r2SCAN+rVV10 predicts that a C atom (bonded to 3 H and N; one of 4 alike) of intact adsorbed Hf(NEtMe)4 on amorphous Al2O3 with 7.2 OH per nm² (coverage 0.45 per nm²) (remark: one small patch, and a learned potential made the glass; the surface is metastable, as it has a lower form; at best metastable, as a reacted form is lower) has a bond length C-H of 1.10 Å, a bond length C-N of 1.46 Å and a height above the adsorbate-free surface's top heavy atom of 3.1 Å.
r2SCAN+rVV10 gives a C atom (in C5H5Mg; bonded to H, 2 C and Mg; one of 5 alike) of the adsorbed product of the step O-H* + MgCp2 → O-Mg(C5H5)* + CpH on hydroxylated bixbyite In₂O₃(111) surface with 3.4 bridging OH groups per nm² (θ = 0.56 nm⁻²) (remark: the product may have lower forms) a bond length C-H of 1.08 Å, a bond length C-C of 1.42 Å, a bond length C-Mg of 2.34 Å and a height above the adsorbate-free surface's top heavy atom of 3.6 Å.